DFT results

Task: estimate the MACE-MPA-0 (machine-learned potential) result for Zn4HfSn3O12 (P-1).
Answer: formation enthalpy -1.9 eV per atom

Task: estimate the SevenNet-0 (machine-learned potential) result for Ge<sub>3</sub>Hf<sub>2</sub>SiTa<sub>6</sub> (C2).
Answer: formation enthalpy -0.5 eV per atom

Q: What does r2SCAN+D4 give for OSr<sub>2</sub>Te (Cmcm) (remark: doubtful: it includes the strain energy of another functional's geometry)?
A: The formation enthalpy is -2.4 eV per atom.

Q: What does BEEF-vdW give for TaTiPtAl3 (P63mc)?
A: The formation enthalpy is -0.6 eV per atom.

Q: What does PET-OMat-S (machine-learned potential) give for CdMg<sub>2</sub>Se<sub>3</sub>TeZn (Cm)?
A: The formation enthalpy is -0.8 eV per atom.

Task: estimate the SG4 result for HfS<sub>6</sub>Zr<sub>3</sub> (C2/m) (remark: doubtful: it includes the strain energy of another functional's geometry).
Answer: formation enthalpy -1.7 eV per atom

Q: What does DFT (PBEsol) give for Ga<sub>2</sub>PSb (Pmc2<sub>1</sub>)?
A: The formation enthalpy is -0.2 eV per atom.

Q: What does TM give for Mg2YAu2 (I4/mmm) (remark: doubtful: it includes the strain energy of another functional's geometry)?
A: The formation enthalpy is -0.5 eV per atom.

Q: What does DFT (PBEsol) give for Ru2CoCu (P-6m2)?
A: The formation enthalpy is 0.2 eV per atom.

Q: What does DFT (PBEsol) give for Hf<sub>5</sub>N<sub>4</sub>Zr<sub>3</sub> (Cm)?
A: The formation enthalpy is -1.3 eV per atom.

Task: estimate the rev-vdW-DF2 result for AsPSb<sub>4</sub> (Cm).
Answer: formation enthalpy 0.1 eV per atom

Q: What does r2SCAN meta-GGA give for IrPtTe<sub>6</sub> (R-3)?
A: The formation enthalpy is -0.2 eV per atom.

Task: estimate the r2SCAN meta-GGA result for NbRh8 (I4/mmm).
Answer: formation enthalpy -0.2 eV per atom

Q: What does HSE06 hybrid DFT give for AgPd<sub>8</sub>Zn<sub>2</sub> (C2/m) (remark: doubtful: it includes the strain energy of another functional's geometry)?
A: The formation enthalpy is -0.4 eV per atom.

Q: What does PBEsol+D3(BJ) give for Al<sub>5</sub>As<sub>4</sub>In<sub>3</sub>Sb<sub>4</sub> (Cm) (remark: doubtful: it includes the strain energy of another functional's geometry)?
A: The formation enthalpy is 0.0 eV per atom.

Q: What does HSE06 hybrid DFT give for NbMoN (P4/nmm) (remark: doubtful: it includes the strain energy of another functional's geometry)?
A: The formation enthalpy is -0.9 eV per atom.

Task: estimate the HSE06 hybrid DFT result for Ca3La2 (R-3m) (remark: doubtful: it includes the strain energy of another functional's geometry).
Answer: formation enthalpy 0.0 eV per atom

Q: What does r2SCAN meta-GGA give for FeRu<sub>2</sub>Sn<sub>3</sub> (Imma) (remark: doubtful: it includes the strain energy of another functional's geometry)?
A: The formation enthalpy is -0.1 eV per atom.

Task: estimate the DFT (PBEsol) result for PbSSeTa (C2/m).
Answer: formation enthalpy -0.8 eV per atom

Q: What does DFT (PBEsol) give for YRhIn (P-62m)?
A: The formation enthalpy is -0.8 eV per atom.

Task: estimate the PET-OMat-S (machine-learned potential) result for Ag<sub>2</sub>AlY<sub>4</sub>Zn (R-3m).
Answer: formation enthalpy -0.4 eV per atom

Q: What does MS-PBEl give for Al<sub>6</sub>CoNb<sub>4</sub>Pt (P-3m1) (remark: doubtful: it includes the strain energy of another functional's geometry)?
A: The formation enthalpy is -0.6 eV per atom.

Q: What does DFT (PBEsol) give for AgAuMg<sub>2</sub> (Fm-3m)?
A: The formation enthalpy is -0.4 eV per atom.

Q: What does OFR2 give for Ge<sub>2</sub>La<sub>3</sub>PdPt (C2/c) (remark: doubtful: it includes the strain energy of another functional's geometry)?
A: The formation enthalpy is -1.0 eV per atom.